Calculated properties

Calculations on ThTiBr4Cl4 (space group #82) with r2SCAN+rVV10 yield an E_f of -1.81 eV per atom. Calculations on CaIn7Sn (space group #8) with r²SCAN yield a photon-energy span of the hyperbolic band of 0.00 eV, a chroma C* of 1, a L* of 92, a CIELAB a* of 1, a CIE b* of 0.00 and a lowest plasma energy E_p over electric-field directions of 5.06 eV. Calculations on MoSe2O7 (space group #1) with r2SCAN, of the electrons alone, at long wavelengths yield a n_max − n_min of 0.315 and an optical refractive index of 2.052. With r2SCAN+rVV10, we obtain for monoclinic cesium trichlorostannate an orientation-averaged dn/dp of 85.46 10⁻³ per GPa, a maximum stress-optic coefficient of 115.6 per TPa, a maximum M_2 (longitudinal acoustic mode) of 473.61 10⁻¹⁵ s³/kg and a highest value of the Brillouin figure n⁷p²/(ρv) of 1914.5 10⁻⁹ m² s/kg. Calculations on MgAuAl (space group #216) with r2SCAN, from the optical spectrum yield a Drude plasma frequency of 7.78 eV. With HSE, we obtain for Cu2CdO2 (space group #21) a calculated direct gap E_g^dir of 1.38 eV, a crystal density of 6.14 g/cm³ and an E_hull (compound itself excluded from the hull) of 84 meV/atom. With r²SCAN, we obtain for Li3LuAs2 (space group #164) a shear elastic modulus of 52.2 GPa and a Young modulus of 121 GPa. Calculations on HfGe2Te5 (space group Cmcm) with HSE yield a calculated band-gap energy of 0.44 eV.